Simulation summary

Al2O3 layer on the (001) surface of silicon, O vacancy (charge 0; 6.7 Å into the amorphous Al2O3 from the interface; nearest its centre are Al at 1.6 Å, Al at 1.6 Å and O at 2.4 Å) in a stack by PBEsol on HSE06 geometries (remark: atoms' shifts narrowly missed their lab check; one small model of the interface; includes a wider rearrangement of the stack) -> initial-state contribution to the defect-induced Al 2p binding-energy shift of an atom 2.7 Å from the defect's center 0.45 eV, average initial-state O 1s BE shift due to the defect for 2 atoms 2.8 Å from its center -0.30 eV, defect-induced initial-state O 1s binding-energy shift for one atom 2.9 Å from the defect center (lower-valued of 2 site types at that distance) -0.47 eV, initial-state ΔBE(O 1s) due to the defect (single atom, higher ΔBE of 2 site types 2.9 Å from defect center) -0.32 eV, initial-state contribution to the defect-induced Al 2p binding-energy shift of an atom 2.9 Å from the defect's center -0.04 eV, initial-state contribution to the defect-induced O 1s binding-energy shift of an atom 3.0 Å from the defect's center 1.00 eV
ordered Mg0.5Zn0.5Se (P-4m2), rhodium replacing magnesium (RhMg), ordered alloy by HSE06 -> minimum stable charge q_min -1 e
interstitially incorporated Ta in amorphous In2O3, E_F = (E_VBM + E_CBM)/2 by DD-PBE0 on r2SCAN geometries (remark: not checked against measurements; a learned potential made the glass; the cell was lower at charge +3 and +4, which isn't counted) -> equilibrium charge state 5 e
N diffusion along the Rh(111)/β-Si3N4(0001) coincidence interface, 25:3 surface unit cells, twist angle 30°, in-plane strain in Si3N4 of 2% and 2% by RPBE (remark: the same calculation in r2SCAN missed its lab check; an idealized interface) -> ΔE_seg (reference: most stable solute site in bulk Rh, negative = segregation favored) -1.28 eV
4H-silicon carbide, aluminum–fluorine complex (AlSi–FC), 4H polytype, charge +1, spin 1/2, on the hexagonal site of Si and the quasi-cubic site of C, about Cs symmetry, nucleus: Si with 4 C at 1.87 to 1.89 Å, 3.08 Å from the atom with the most spin by HSE06 (remark: this charge is never the stable one; the isotropic part lacks core polarization) -> ²⁹Si isotropic hyperfine coupling constant -25.6 MHz, ²⁹Si dipolar hyperfine coupling T (A∥ = a_iso + 2T) -0.70 MHz
alpha-aluminum oxide, gallium–hydrogen complex (Ga_Al–H_i), spin magnetic moments of 0 and 1 μB in charge states +1 and 0, respectively, metastable in charge state +1 by DD-r2SCAN (remark: one charge is never the lowest (negative U); one vibration describes it poorly; from an extrapolated curve; such barriers missed their lab check, and real ones can be far lower) -> classical e⁻ capture barrier (CCD curve crossing, q_initial = +1) 0.17 eV, activation barrier for capture of an electron at charge +1, Marcus model 0.10 eV
B diffusion along the coincident-site Rh(111)/Al2O3(0001) heterointerface (Al-terminated α-Al2O3), 3:1 surface unit cells, twist angle 30°, in-plane strain in Al2O3 of -2.2% and -2.2% by r2SCAN (remark: this method missed its lab check; an idealized interface; the cell's two interfaces act on each other across the thin layer) -> ΔE_sub of B relative to the most stable B state there 0.82 eV, relative energy of interstitial B, referenced to the most stable B state there 0.00 eV
hexagonal La2O3(0001), initially bare, with 0.8 O per nm² each replaced by 2 Br, lateral cell area of 1.20 nm² by r2SCAN+rVV10 -> change in vacuum level on surface modification, aligned to the potential in the slab interior 0.82 eV
Ni(tmeda)Cl adsorbed on Al-terminated Ni2Al3(10-11), tmeda: tetramethylethylenediamine by rev-vdW-DF2 (remark: this method missed its lab check) -> ΔE_f (vs. Ni(s), CH4(g), NH3(g), HCl(g), H2(g)) 1.64 eV
amorphous mixed oxide of indium, gallium and zinc in the atomic proportions 4:1:1, H atom (neighbours In at 1.75 Å (which has 4 O), In at 2.19 Å (3 O); nearest O at 2.45 and 2.54 Å) at an O vacancy holding one H (charge -1; as H on metal; the missing O was bonded to 4 In; nearest metals In at 1.6 Å, In at 2.0 Å, In at 2.3 Å, In at 2.7 Å and In at 3.8 Å) by LAK on r2SCAN geometries (remark: such values missed their lab check, which had only other elements; a learned potential made the glass; it may ionize in a larger cell; metals trap two of the electrons, and in HSE06 such forms are almost never as stable as charge +1) -> nuclear quadrupole coupling constant C_Q of ²H 0.065 MHz, EFG asymmetry parameter η 0.17
β-silicon nitride, boron–phosphorus complex (BSi–PSi), charge state +1, C1 symmetry by RPBE at r2SCAN's lattice (remark: the defect has a further local mode, which wasn't calculated) -> mean P–N distance over 4 neighbors of the defect P atom in a 84-site cell with one k-point 1.670 Å, mean B–N distance over 2 neighbors of the defect B atom in a 84-site cell with one k-point 1.574 Å
interstitial H near the interface of Hf0.5Zr0.5O2/SiO2 on Si(001), 2.1 Å into the amorphous SiO2 from interface 2, the first interface of SiO2 with Hf0.5Zr0.5O2, bonded to 1 O at charge +1, bonded to 1 Hf at charge -1, Fermi level at the VBM of Si, against H2 molecules by r2SCAN (remark: one site in one model; not checked against measurements) -> formation energy (q = -1) 0.39 eV
disilicon dinitride oxide (Cmc21), scandium replacing silicon (ScSi), charge 0, spin 1/2, about C1 symmetry, nucleus: N with 2 Si at 1.66 to 1.68 Å and 1 Sc at 1.99 Å, 3.04 Å from the atom with the most spin by HSE06 -> p-projected spin magnetization within the atom's PAW sphere 0.026 electrons
reaction of Ga(CH3)I2 with HI to form GaI3 and CH4 in the gas phase by ωB97M-V//ωB97X-D3(BJ) (remark: this method missed its lab check on activation energies) -> enthalpy of the singlet transition state relative to the separated reactants at 298 K 57.8 kJ mol⁻¹
interstitially incorporated V in amorphous Ru50Zr50, relaxation started from the biggest holes in the network, averaged over sites by r2SCAN (remark: not checked against measurements; a learned potential made the glass) -> solution energy with respect to elemental bulk V 0.19 eV
W(CO)6 adsorbed on bare monoclinic HfO2(001), coverage 0.95 per nm², intact by rev-vdW-DF2//r2SCAN+rVV10 (remark: not checked against measurements; the surface is metastable, as it has a lower form; a bond of the surface opens) -> binding energy to the surface (negative if bound) -1.75 eV